DFT results

| Compound | Symmetry | Case | Functional | Remark | Result | observed |
|---|---|---|---|---|---|---|
| PtSSe | R-3m | 2D sheet, number of layers: 1 | rVV10 | doubtful | valence band maximum below the vacuum level 5.76 eV | - |
| In2O3 | Pbcn | (010) facet, 11.1 Å thick | LDA | - | electron affinity χ 6.51 eV | In2O3 (Ia-3): electron affinity 4.5 eV |
| RbGeF2Cl | P21/m | Cl-site O, site fraction 1/6 | HSE06 | doubtful: it includes the strain energy of another functional's geometry | substitution energy 0.49 eV | - |
| Tl2SnO3 | Pnma | - | HSE06 | - | theoretical largest energy gap near the Fermi level 1.771 eV; theoretical ε(lowest unoccupied) − ε(highest occupied) 1.771 eV | - |
| InGaNSb | Pmn21 | (100) facet, 11.5 Å thick | PBEsol | - | electron affinity χ 4.35 eV | - |
| LiGaS2 | I-42d | - | r²SCAN | - | median of the optical transition energies 7.068 eV | - |
| Ge8SSe3Te4 | Pm | Te-site As (site 4 of 4), site fraction 1/8 | LDA | - | theoretical largest energy gap near the Fermi level 0.363 eV; theoretical ε(lowest unoccupied) − ε(highest occupied) 0.000 eV | - |
| Al2Ga4NP3As2 | Pm | - | GFN1-xTB (tight binding) | - | mean atomic volume 20.7 Å³/atom | - |
| RuCo4Si5 | P4/mmm | (101) facet, 11.1 Å thick | r²SCAN | doubtful | surface formation energy 1.63 J/m2 | - |
| LaAuGaAl2 | - | (100)-cut slab, ~9 Å slab cut parallel to {100} of the tetragonal parent structure, with Zn occupying the outermost Al sites | BEEF-vdW | - | work function φ 3.93 eV | - |
| monoclinic NiTi | - | (001) facet, 18.6 Å thick | r2SCAN+rVV10 | doubtful: it includes the strain energy of another functional's geometry | surface formation energy 2.11 J/m2 | - |
| Mg3PdIn | C2/m | (110) facet, 8.3 Å thick | r²SCAN | - | work function φ 3.69 eV | - |
| CuAuB2S4 | P1 | - | PBEsol | - | heat of formation -0.23 eV/atom | - |
| HfZrS4 | C2/c | 2D sheet, number of layers: 1 | HSE06+D3 | - | mean nearest-neighbour distance 2.540 Å; thickness d from the bottommost to the topmost atom 2.878 Å; lattice constant a 6.311 Å; cell parameter along the b axis 7.287 Å | - |
| Mg3Pd4Sb | R-3m | neutral missing Mg atom (8-fold site), 32-site supercell | HSE03 | - | electronic density of states near the Fermi level (within about 0.4 eV) 0.256 states/eV per atom | - |
| lisiguangite (CuPtBiS3) | - | (001) facet, 6.2 Å thick | r2SCAN+D3(BJ)-ATM+SOC | doubtful: it includes the strain energy of another functional's geometry | surface formation energy 0.47 J/m2 | - |
| IrCo2 | C2/m | (001) facet, 11.6 Å thick | r²SCAN | - | magnetization M 1.54 Bohr magnetons per atom | - |
| MnPt2Se6 | C2/m | sheet, 1 layer | LDA | - | electron affinity χ 5.06 eV | - |
| MgHg2ZnS4 | P3m1 | - | PBEsol | - | G_VRH 18.55 GPa; Young's modulus (Voigt–Reuss–Hill average) 50.61 GPa; elastic stiffness c11 85.43 GPa; elastic stiffness c12 50.77 GPa | - |
| K2PtH4 | P42/mnm | (100) facet, 13.9 Å thick | TM | doubtful: it includes the strain energy of another functional's geometry | surface formation energy 0.27 J/m2 | - |
| CuSnBiTe3 | P21/m | - | PET-OMAD-S (machine-learned potential) | - | heat of formation -0.15 eV/atom | - |
| tetragonal YNbO4 | I41/a | - | AM05 | - | theoretical largest energy gap near the Fermi level 3.970 eV; theoretical ε(lowest unoccupied) − ε(highest occupied) 3.970 eV | YNbO4 (C2/c): optical gap 4.1 eV (absorbance spectrum) |
| Hf4TaSe10 | P-3m1 | - | r2SCAN+D3(BJ) | - | electronic density of states near the Fermi level (within about 0.4 eV) 0.212 states/eV per atom | - |
| Ge3Si4C3 | Cm | - | HSE06 | - | electronic density of states near the Fermi level (within about 0.4 eV) 0.078 states/eV per atom | - |
| Fe5Pd7 | C2/m | (100) surface, 19.8 Å film | r²SCAN | - | theoretical band gap Eg 0.00 eV | - |
| Sn3Ge4 | R-3m | Ge-site As (site 2 of 4), site fraction 1/24 | r²SCAN | - | electronic density of states near the Fermi level (within about 0.4 eV) 0.129 states/eV per atom | - |
| hexagonal CoS | - | (10-10) facet, 11.4 Å thick | LDA | - | electronic density of states near the Fermi level (within about 0.2 eV) 0.904 states/eV per atom | - |
| Ba3RhC3N3 | P63/m | (0001) facet, 11.5 Å thick | vdW-DF-cx | - | valence band maximum below the vacuum level 1.18 eV | - |
| anti-ReO3-type Na3N | - | neutral missing Na atom, N-rich environment, 32 atoms per supercell | PET-OMat-S (machine-learned potential) | - | defect formation enthalpy ΔHf 1.80 eV | - |
| Mg4As7P | P1 | - | PBEsol | - | static dielectric constant 10.9 | - |
| cubic GaSb | - | Ga-site Ru, site fraction 1/16 | LDA | doubtful | total magnetic moment per cell 0.419 μ_B; max. atomic spin moment ms 0.171 μ_B | - |
| Mg2ScPd | Cmcm | - | optB88-vdW | - | electronic density of states near the Fermi level (within about 0.4 eV) 0.669 states/eV per atom | - |